DFT results

| Crystal | Space group | Method | Remark | Result |
|---|---|---|---|---|
| tetragonal intermetallic La₂Pd₄GaSn₃ | P-4m2 | r2SCAN | - | mean Bader charge (La) 1.60 e; mean Bader charge (Pd) -0.93 e; mean Bader charge (Ga) 0.13 e; mean Bader charge (Sn) 0.12 e |
| monoclinic intermetallic Mo₂Rh₅Pt₅ | C2/m | r2SCAN | - | plasma frequency 3.40 eV; rms Fermi velocity 2.98 ×10⁵ m/s; resistivity times mean free path 13.8 ×10⁻¹⁶ Ω m²; lowest plasma frequency 3.22 eV; highest plasma frequency 3.53 eV; resistivity times mean free path along best axis 12.6 ×10⁻¹⁶ Ω m² |
| tetragonal silver tetraiodozincate | I-42m | r2SCAN+rVV10 | - | electron density of states mass 0.26 m_e; effective density of conduction states at 300 K 3.3e+18 per cm³; distance to the next conduction band 1.30 eV; hole mass 1.0 m_e; hole density of states mass 1.7 m_e; effective density of valence states at 300 K 5.4e+19 per cm³ |
| monoclinic BiEuIO₂ | P2₁/m | r2SCAN shifted to the HSE06 gap | - | theoretical onset above band gap 0.00 eV; onset of direct absorption at 10 per μm 1.85 eV; direct absorption at 589 nm 17 per μm; efficiency of an ideal solar cell 0.5 μm thick by direct absorption 29.1 % |
| Ba3Pd7In2 | R-3m | r2SCAN | metallic, and in good metals electrons carry most of the heat | bulk over shear modulus 2.78; longitudinal sound speed 3.60 km/s; transverse sound speed 1.78 km/s; mean sound speed 1.99 km/s; Debye temperature 212 K; minimum lattice thermal conductivity 0.51 W/(m K) |
| NaNbF5 | C2/c | r2SCAN | - | other spins edge below the valence band top 4.87 eV; other spins edge above the conduction band bottom 0.48 eV |
| rhombohedral intermetallic BaRh₆Ga₁₂ | R-3m | r2SCAN | - | nearest neighbours (Rh–Ga) 2.48 Å; nearest neighbours (Ba–Ga) 3.35 Å |
| tetragonal intermetallic FeAgZn | P4/nmm | r2SCAN | - | quadrupole coupling size (Zn) 2.25 MHz; highest NQR line (Zn) 0.676 MHz |